Within r2SCAN, tetragonal HgLa2N9Y7 in P4/mmm, tetragonal is found to have an energy of formation of -1.73 eV/atom.

monoclinic AlB2GaO6 in C2/c, monoclinic was studied in r2SCAN, where its energy of formation equals -2.57 eV/atom.

Within r2SCAN+rVV10, monoclinic As12Sb11Te36W in Pm, monoclinic is found to have an energy of formation of -0.03 eV/atom.

rhombohedral AlPSi2 in R3m, rhombohedral was studied in r2SCAN+rVV10, where its energy of formation equals -0.28 eV/atom.